crystal; symmetry; system; theory; remark; result
Nb (niobium); #229; substitutional Cd; r²SCAN; not checked against measurements; solution energy (against bulk Cd) 0.29 eV
argutite (germania); -; Sc incorporated on the Ge sublattice, charge 0, spin 1/2, about Cs symmetry, nucleus: Ge with 6 O at 1.88 to 1.91 Å, 4.32 Å from the atom with the most spin, mean of 2 alike; HSE06; -; "quadrupole coupling eQVzz/h of ⁷³Ge 16.2 MHz; field-gradient asymmetry η 0.54; net spin on the atom (in its Voronoi cell) 0.000 electrons"
cyclo[CH₂CH₂CH₂CH₂CH₂CH]* → cyclo[CH₂CH₂CH₂CH₂CHCH]* + H* step on tetragonal MoSi₂(110) (Mo/Si termination); -; -; RPBE//rev-vdW-DF2; the barrier may be too low, as DFT didn't follow the whole path; activation barrier from the adsorbed reactant 0.78 eV
HF₂⁻/NH₄⁺ attack on the Si–O bond of Si(NH₂)(OH)₂–OSiH₃ (SiON cluster model) in water; -; with 3 extra water molecules treated explicitly, 1 mol L⁻¹ preassembled etchant, via an associative pathway; LC-ωPBE-D3(BJ)/SMD//B3LYP-D4; this method missed its lab check; "Gibbs energy of the reactant complex relative to the separated reactants (25 °C) 5.5 kJ/mol; Gibbs energy of the first transition state relative to the separated reactants (Si-F forms, 25 °C) 17.9 kJ/mol; Gibbs energy of the first intermediate relative to the separated reactants (adduct, 25 °C) -31.0 kJ/mol; Gibbs energy of the second transition state relative to the separated reactants (Si-F forms, 25 °C) 19.7 kJ/mol; Gibbs energy of the second intermediate relative to the separated reactants (adduct, 25 °C) -22.1 kJ/mol; Gibbs energy of the third transition state relative to the separated reactants (Si-O breaks, 25 °C) 31.5 kJ/mol"
amorphous In-Zn oxide (In:Zn = 5:1); -; "O atom (bonded to 3 In and 1 Zn; 2.69 Å from the defect) at interstitial H (charge -1; as a hydroxyl; nearest metals In at 2.6 Å, In at 3.0 Å, In at 3.0 Å, In at 3.3 Å and In at 3.3 Å)"; r²SCAN; "such values missed their lab check; a learned potential made the glass; the structure isn't a minimum in HSE06; it may ionize in a larger cell; metals trap two of the electrons, and in HSE06 such forms are almost never as stable as charge +1; includes a lasting rearrangement of the glass"; "quadrupole coupling C_Q of ¹⁷O -2.09 MHz; field-gradient asymmetry η 0.74"
cyclo[CH₂CH₂CH₂CHCH]* → cyclo[CH₂CH₂CHCHCH]* + H* on Rh(100); -; -; r2SCAN+rVV10//rev-vdW-DF2; not checked against measurements; reaction energy (each species adsorbed separately) -0.42 eV
gas-phase dissociative ionization e⁻ + BMe2(tBu) → BMe2 + tBu⁺ + 2 e⁻; -; -; ωB97M-V//ωB97X-D3(BJ); not checked against measurements; thermochemical threshold energy at 0 K 10.64 eV
Si-site S at the symmetric tilt grain boundary with (114) boundary plane and [11̄0] tilt axis in C11b WSi₂; -; solute concentration at the boundary of 1 atom/0.82 nm²; RPBE; not checked against measurements; segregation energy from a substitutional site in bulk WSi2 (negative if bound) (most stable site) -1.39 eV
near-interfacial H_i defect in an a-ZrO₂/a-Al₂O₃ stack; -; 4.7 Å deep in the amorphous Al₂O₃ measured from interface #2, number of bonds: 1 to O for charge +1 e, 2 to Al for charge -1 e; TASK; "one site in one model; its depth differs with its charge; the same calculation in HSE06 missed its lab check"; transition level above valence band of amorphous ZrO2 (+1/-1) 3.33 eV
clean AlAs(001)-c(4×4)β; -; reaction Si2H6(g) → SiH3* + SiH3* (dissociative adsorption) at the two atoms of one dimer (bare As and bare As), the dimer is the middle one of its block, 1.28 nm² cell; r2SCAN+rVV10; not checked against measurements; adsorption energy before reaction (negative if bound) -0.35 eV
(111) face of silicon with every top atom singly terminated by hydrogen and a subsequent HF loading of 0.9 nm⁻²; -; recoil ejection of H from the surface, H bonded to 1 surface Si atom and 0.69 Å lower than the highest atom, initial velocity along the outward normal, 1.15 nm² supercell, T = 0 K; r2SCAN molecular dynamics; this method missed its lab check on differences between elements' cohesive energies; "threshold recoil energy 3.55 eV; ratio of the threshold recoil energy to the frozen-atom removal energy 1.03"
aqueous [Bi(NH3)3(H2O)5]³⁺; -; dodecahedral, singlet; B3LYP-D4/C-PCM with 12 explicit outer waters; -; "mean bond length from Bi to ammonia 2.429 Å; mean bond length from Bi to water 2.726 Å; number of hydrogen bonds donated to the outer waters 15; number of hydrogen bonds accepted from the outer waters 5"
unpassivated Ge(100) p(2×2) surface with buckled dimers; -; reaction SiH(NMe2)3 → SiH(NMe2)2* + NMe2* (dissociative adsorption), 1.28 nm² supercell; r2SCAN+rVV10; -; "Si-Ge distance at the transition state (a bond that the reaction forms) 2.46 Å; N-Ge distance at the transition state (a bond that the reaction forms) 1.95 Å; Si-N distance at the transition state (a bond that the reaction breaks) 2.42 Å; lower bound on the transition state's imaginary frequency 107 cm-1"
4H-silicon carbide; -; F interstitial paired with Cl incorporated on the C sublattice, k configuration on the C sublattice, M(q = +2) = 0 μ_B, M(q = +1) = 1 μ_B; DD-r2SCAN; -; "mass-weighted displacement ΔQ between the charge states (+2/+1) 1.63 amu^½ Å; largest displacement of an atom between the charge states (+2/+1) 0.25 Å"
reaction Ru(hfac)2(CO)2* → Ru(hfac)2(CO)* + CO* on Ru(0001) precovered with 5.0 O per nm²; -; 1.59 nm² cell, hfac: hexafluoroacetylacetonate; RPBE//rev-vdW-DF2; any barrier to entering the layer is left out; energy of the transition state relative to the gas-phase reactant 1.80 eV
sapphire (aluminum oxide); -; Co incorporated on the Al sublattice, μ_tot(q = +1) = 1 μB, μ_tot(q = 0) = 0 μB; HSE06; such energies were too low in their lab check; "vertical emission energy if radiative (electron capture at charge +1) 6.07 eV; vertical photoionization energy (electron release from charge 0) 7.87 eV; vertical emission energy if radiative (hole capture at charge 0) 0.24 eV; vertical photoionization energy (hole release from charge +1) 2.04 eV"
reaction of Ta(NH₂)₃Br₂ with NH₃ to form Ta(NH₂)₄Br and HBr in the gas phase; -; -; PBE0-D3(BJ)//ωB97X-D3(BJ); the same calculation in ωB97M-V missed its lab check on transition metals' reaction enthalpies; reaction enthalpy at 298 K 69.1 kJ/mol
(0001) face of bare cobalt; -; ordered monolayer of the alcohol C18H38O (R-OH → RO* + ½ H2, R = octadecyl), surface density 4.76 molecules per nm², 1 in each cell; rev-vdW-DF2; "this kind of calculation missed its lab check; such changes were mostly too negative"; change in work function on coating -2.10 eV
SiO₂(101) (α-cristobalite, 4.9 single silanols/nm²); -; "reaction B-O-H* + Sn(NMe2)4 → B-O-Sn(NMe2)3* + HNMe2 (next cycle's ligand exchange; following O-H* + BCl3 → O-BCl2* + HCl and then O-BCl2* + H2O → O-BCl(OH)* + HCl and then O-BCl(OH)* + H2O → O-B(OH)2* + HCl; the grafted B is bonded to one O of the surface), cell area 1.63 nm²"; r2SCAN+rVV10; charges from the smooth valence density; "Bader charge of the reacting O atom at the transition state -1.43 e; Bader charge of the reacting H atom at the transition state 0.58 e; Bader charge of the reacting Sn atom at the transition state 2.12 e; Bader charge of the reacting N atom at the transition state -1.24 e"
monoclinic zirconium dioxide; -; N incorporated on the O sublattice, O site surrounded by 3 Zr atoms averaging 2.09 Å away, m_tot(q = +5) = 0 μB, m_tot(q = +4) = 1 μB; HISS; "it has rearranged away from the named sites; an unsure charge correction; such values missed their lab check"; vertical emission energy if radiative (electron capture at charge +5) 3.39 eV
TiTaN₂; #141; diffusion of interstitial Nb, chemically ordered alloy; PBEsol on r2SCAN geometries; not checked against measurements; "migration barrier (in all three dimensions) 1.82 eV; solution energy at the highest saddle (against bulk Nb) 10.42 eV; energy of the true interstitial above the lowest form, where it takes a host atom's site 0.83 eV; migration barrier as a true interstitial, never resting on a host atom's site 0.98 eV"
W (tungsten); #223; Ag interstitial; r²SCAN; -; "Bader charge of Ag -0.89 e; magnetic moment of Ag 0 μB; relaxation volume 23.4 Å³; shortest Ag-W distance 2.36 Å"
monolayer MoS₂ with 2.9 × 10¹⁴ cm⁻² of adsorbed hydrogen; -; removal of one surface atom as SH(g), 1.40 nm² supercell; rev-vdW-DF2//r2SCAN+rVV10; "not checked against measurements; a rebuilt layer, which a real surface needn't reach; an upper bound"; removal energy (at the easiest site found, with any ligands taken from the surface) 0.91 eV
V_O+2F defect near the interface of Al₂O₃ on In₀.₅Ga₀.₅As(001) with an As-terminated surface; -; 1.0 Å deep in a-Al₂O₃ from interface 1 (top As-terminated (001) surface of In₀.₅Ga₀.₅As); HISS; "one site in one model; includes a wider rearrangement of the stack; not checked against measurements"; "passivation reaction energy (negative if exothermic) exchanging atoms with F2 molecules (Fermi level at mid-gap of In0.5Ga0.5As) -9.89 eV; passivation reaction energy (negative if exothermic) from 2 HF, releasing H2 (Fermi level at mid-gap of In0.5Ga0.5As) -3.81 eV"